PBEsol run on Cu (Fm-3m), adsorbed atomic H on the (111) surface, unreconstructed, with the B step (close-packed, with a triangular microfacet), on the vicinal (332) surface with terraces 11.7 Å wide, one H per 7.6 Å of step, with H in the terrace's middle, bonded to 1 Cu of the terrace (remark: not checked against measurements; on a coarse k-mesh; may be a saddle) finished: relative energy ΔE with respect to the preferred site in the middle of the terrace = 0.67 eV